We ran HISS on a substitutional C impurity at the O site in m-HfO2 (3-fold Hf-coordinated O site, mean distance 2.08 Å, total magnetic moment 0 μB for q = +4 and 1 μB for q = +3, metastable configuration for q = +4) (remark: it has rearranged away from the named sites; the host also self-traps holes; such values missed their lab check) and found that its vertical optical emission energy, defect to valence band, charge +3 before capture is 1.34 eV and its vertical valence-band-to-defect transition energy, initial charge +4 is 4.34 eV.